Computed values

Compound & Symmetry & Theory & Calculated DD-RSH-CAM minimum direct gap minus fundamental gap [eV] \\
\hline
Al2Ti2GeO9 & No. 167 & DD-RSH-CAM with spin-orbit coupling & 0.13 \\
cubic boron arsenide & - & DD-RSH-CAM with spin-orbit coupling & 2.23 \\
MgZnGe2As4 & P2221 & DD-RSH-CAM with spin-orbit coupling & 0.00 \\
Sr5P3H & P63/mcm & DD-RSH-CAM with spin-orbit coupling & 0.10 \\
CaGa2Si2As2 & No. 166 & DD-RSH-CAM with spin-orbit coupling & 0.50 \\
Cs2CdTiO4 & No. 82 & DD-RSH-CAM with spin-orbit coupling & 0.12 \\
Li2MgZnAs2 & No. 115 & DD-RSH-CAM with spin-orbit coupling & 0.00 \\
Sr2Sn2V4WMoO22 & P1 & DD-RSH-CAM with spin-orbit coupling & 0.08 \\